First-principles data

Calculations on a substitutional aluminum impurity at the cadmium site (site 3 of 6) in ordered CdS$_{0.5}$Se$_{0.5}$ in P3m1, No. 156 (1 in 18) with PW91 (remark: doubtful) yield a total magnetic moment per cell of 0.408 μ_B and a maximum spin magnetic moment on a single atom of 0.045 μ_B. Calculations on a (001)-oriented surface of ordered MnSi$_{0.5}$Ge$_{0.5}$ in P2$_1$, No. 4 (4.6 Å film) with GGA-PBE yield a work function Φ of 4.36 eV. Calculations on a neutral Ag-on-Li antisite (next to 4 Ag and 4 Li) in Li2AgIn in F-43m (32-atom cell, from the pure elements) with GGA-PBEsol yield an energy of formation of 0.40 eV. Calculations on GaBNP in Pmn2$_1$, No. 31 with GGA-PBEsol yield a heat of formation of -0.48 eV per atom. Calculations on a substitutional carbon impurity at the nitrogen site (site 4 of 4) in GeSi$_2$N$_4$ in P2$_1$/m, No. 11 (1 in 16) with DFT-LDA yield a total magnetic moment per cell of 1 μ_B and a maximum spin magnetic moment on a single atom of 0.327 μ_B. Calculations on a neutral cerium-on-lanthanum antisite in cerium lanthanum hydride (CeLaH$_4$) in R$\bar{3}$m, No. 166 (24-atom cell, from the pure elements) with MACE-MPA-0 (machine-learned potential) yield an energy of formation of 0.37 eV. Calculations on a (110)-oriented surface of tetragonal silicon disulfide in I$\bar{4}$2d, No. 122 (9.5 Å film) with PBE0@PBE yield a calculated E$_g$ of 4.16 eV. Calculations on a neutral platinum-on-zinc antisite in L12 Pt$_3$Zn (32-atom cell) with GGA-PBEsol yield a D(E) averaged from about 0.4 eV below to about 0.4 eV above E$_F$ of 0.822 states/eV per atom.